Calculated properties

When MoSi2-type Zr2Pd (I4/mmm) (r2SCAN-optimized geometry) is calculated with PBEsol + Boltzmann transport with a constant mean free path (remark: not checked against measurements), the transverse orbital magnetoresistance Δρ/ρ (averaged over three axes, with field times mean free path at 100 T nm) is 0.71 %, the transverse orbital magnetoresistance Δρ/ρ (averaged over three axes, with field times mean free path at 1000 T nm) is 25 %, the longitudinal orbital magnetoresistance Δρ/ρ (averaged over three axes, with field times mean free path at 100 T nm) is 0.36 % and the longitudinal orbital magnetoresistance Δρ/ρ (averaged over three axes, with field times mean free path at 1000 T nm) is 13 %.
When cubic Cd3In (Pm-3m) (r2SCAN-optimized geometry) is calculated with HSE06 + Boltzmann transport with a constant mean free path (remark: not checked against measurements; the lattice has imaginary phonons at 295 K in one or more functionals), the transverse orbital magnetoresistance Δρ/ρ (averaged over three axes, with field times mean free path at 100 T nm) is 2.4 %, the transverse orbital magnetoresistance Δρ/ρ (averaged over three axes, with field times mean free path at 1000 T nm) is 52 %, the longitudinal orbital magnetoresistance Δρ/ρ (averaged over three axes, with field times mean free path at 100 T nm) is 2.0 % and the longitudinal orbital magnetoresistance Δρ/ρ (averaged over three axes, with field times mean free path at 1000 T nm) is 36 %.
We ran LAK + Boltzmann transport with a constant mean free path on PtGa (P213) (r2SCAN structure) (remark: not checked against measurements) and found that its transverse orbital magnetoresistance Δρ/ρ (averaged over three axes, with field times mean free path at 100 T nm) is 1.8 %, its transverse orbital magnetoresistance Δρ/ρ (averaged over three axes, with field times mean free path at 1000 T nm) is 79 %, its longitudinal orbital magnetoresistance Δρ/ρ (averaged over three axes, with field times mean free path at 100 T nm) is 0.37 % and its longitudinal orbital magnetoresistance Δρ/ρ (averaged over three axes, with field times mean free path at 1000 T nm) is 9.5 %.
When orthorhombic Hf5Pd9P7 (Amm2) (r²SCAN meta-GGA geometry, axes labelled b, c, a from longest to shortest) is calculated with r2SCAN + Boltzmann transport with a constant mean free path (remark: not checked against measurements), the transverse orbital magnetoresistance Δρ/ρ (averaged over three axes, with field times mean free path at 100 T nm) is 3.2 %, the transverse orbital magnetoresistance Δρ/ρ (averaged over three axes, with field times mean free path at 1000 T nm) is 72 %, the longitudinal orbital magnetoresistance Δρ/ρ (averaged over three axes, with field times mean free path at 100 T nm) is 1.2 % and the longitudinal orbital magnetoresistance Δρ/ρ (averaged over three axes, with field times mean free path at 1000 T nm) is 25 %.
We ran r2SCAN + SOC + Boltzmann transport with a constant mean free path on cubic Hf2Pd (Fd-3m) (r2SCAN-optimized geometry) (remark: not checked against measurements; it has a gap, or nearly one, in some functional, so may be no metal) and found that its transverse orbital magnetoresistance Δρ/ρ (averaged over three axes, with field times mean free path at 100 T nm) is 1.4 %, its transverse orbital magnetoresistance Δρ/ρ (averaged over three axes, with field times mean free path at 1000 T nm) is 50 %, its longitudinal orbital magnetoresistance Δρ/ρ (averaged over three axes, with field times mean free path at 100 T nm) is 0.51 % and its longitudinal orbital magnetoresistance Δρ/ρ (averaged over three axes, with field times mean free path at 1000 T nm) is 8.7 %.
We ran PBEsol + Boltzmann transport with a constant mean free path on orthorhombic TaIr (Pmma) (relaxed using the r2SCAN functional, b the shortest axis and a the longest) (remark: not checked against measurements) and found that its transverse orbital magnetoresistance Δρ/ρ (averaged over three axes, with field times mean free path at 100 T nm) is 2.2 %, its transverse orbital magnetoresistance Δρ/ρ (averaged over three axes, with field times mean free path at 1000 T nm) is 40 %, its longitudinal orbital magnetoresistance Δρ/ρ (averaged over three axes, with field times mean free path at 100 T nm) is 0.50 % and its longitudinal orbital magnetoresistance Δρ/ρ (averaged over three axes, with field times mean free path at 1000 T nm) is 8.2 %.
When hexagonal ScPdGe (P-62m) (r2SCAN-optimized geometry) is calculated with PBEsol + Boltzmann transport with a constant mean free path (remark: not checked against measurements), the transverse orbital magnetoresistance Δρ/ρ (averaged over three axes, with field times mean free path at 100 T nm) is 1.9 %, the transverse orbital magnetoresistance Δρ/ρ (averaged over three axes, with field times mean free path at 1000 T nm) is 45 %, the longitudinal orbital magnetoresistance Δρ/ρ (averaged over three axes, with field times mean free path at 100 T nm) is 1.0 % and the longitudinal orbital magnetoresistance Δρ/ρ (averaged over three axes, with field times mean free path at 1000 T nm) is 19 %.
We ran r2SCAN + SOC + Boltzmann transport with a constant mean free path on hexagonal SrPdAs (P63/mmc) (r2SCAN-optimized geometry) (remark: not checked against measurements) and found that its transverse orbital magnetoresistance Δρ/ρ (averaged over three axes, with field times mean free path at 100 T nm) is 0.52 %, its transverse orbital magnetoresistance Δρ/ρ (averaged over three axes, with field times mean free path at 1000 T nm) is 26 %, its longitudinal orbital magnetoresistance Δρ/ρ (averaged over three axes, with field times mean free path at 100 T nm) is 0.11 % and its longitudinal orbital magnetoresistance Δρ/ρ (averaged over three axes, with field times mean free path at 1000 T nm) is 2.1 %.